Formula & Symmetry & Case & Functional & Remark & Result \\
\hline
GaIn$_{2}$P$_{3}$ & Pmm2 & neutral In vacancy (site 1 of 3), 24-atom cell & HSE & doubtful: the moment doesn't fit the electron count, so bands are partly filled on this k-mesh & computed max. energy gap near E$_{F}$ 0.708 eV; computed gap between the highest occupied and lowest unoccupied levels 0.000 eV; net magnetic moment of the simulation cell (spin only) 1.5 μ_B; largest on-site spin moment 0.232 μ_B \\
CdCs$_{2}$S$_{2}$ & Ibam & Ga-on-Cd substitution, 1 in 6 & r²SCAN & - & substitutional energy 1.2 eV \\
MnCo2Ga3 & P4/mmm & - & HSE & - & density of electronic states g(E) within roughly 0.2 eV on either side of the Fermi level 0.213 states/eV per atom; spin polarization around the Fermi energy -22.51 %; largest on-site spin moment 3.383 μ_B \\
BiFrZn & - & thin (11$\bar{2}$0)-oriented layer, about 9 Å thick, with As for the outermost Bi & HSE & - & computed direct band gap 1.474 eV \\
GaInSrZn$_{2}$ & Imm2 & - & BLYP & - & density of electronic states g(E) within roughly 0.2 eV on either side of the Fermi level 0.345 states/eV per atom \\
Ga$_{6}$Hf$_{10}$N & P$\bar{3}$1m & - & GGA-PBEsol & - & computed bandgap energy 0.0 eV \\
B2 CoSi & - & - & PBEsol+DMFT & - & max. long-lived d moment (PM state) 0.254 μ_B; largest instantaneous d-electron local moment 1.314 μ_B \\
In6Ga2TeSe7 & - & neutral In vacancy (site 3 of 6) in a sheet, 32-atom cell, from the pure elements & r²SCAN & - & E$_{form}$ 2.5 eV \\
MoO$_{4}$Ta(110) surface & I4$_{1}$md & 7.3 Å film & r²SCAN & - & average distance from each atom to its closest neighbor 1.932 Å; z$_{max}$ − z$_{min}$ of the slab's atomic positions 7.504 Å; shortest interatomic distance 1.878 Å \\
CuHfPd$_{2}$ & Pmmn & Ti-on-Hf substitution, 1 in 8 & HSE & - & density of electronic states g(E) within roughly 0.4 eV on either side of the Fermi level 0.335 states/eV per atom \\
Al$_{16}$Ir$_{7}$Ti$_{6}$ & Fm$\bar{3}$m & - & HISS+SOC & doubtful & density of electronic states g(E) within roughly 0.4 eV on either side of the Fermi level 0.405 states/eV per atom \\
Al$_{3}$Cu$_{2}$Sr & Cmcm & neutral Al vacancy (7-fold site), 24-atom cell & HSE & - & density of electronic states g(E) within roughly 0.4 eV on either side of the Fermi level 0.255 states/eV per atom \\
INaO$_{6}$Pb$_{2}$ & P2$_{1}$/c & Cl-on-O substitution (site 1 of 3), 1 in 24 & HSE & - & substitutional energy 1.8 eV \\
IS$_{2}$SbSr(110) surface & P2$_{1}$/m & 16.8 Å film & HISS & doubtful: the cells may differ in a second way, such as a distortion that only some of them made, so their differences needn't come from the stated change & computed bandgap energy 2.9 eV \\
Mo$_{3}$NbS$_{4}$Se$_{4}$ & Pmm2 & Sb-on-Se substitution (next to 3 Mo), 1 in 8 & r²SCAN & - & density of electronic states g(E) within roughly 0.4 eV on either side of the Fermi level 0.469 states/eV per atom \\
SrCu3 & P63/mmc & (11-20) surface, 10.4 Å film & HISS & doubtful & density of electronic states g(E) within roughly 0.2 eV on either side of the Fermi level 0.443 states/eV per atom \\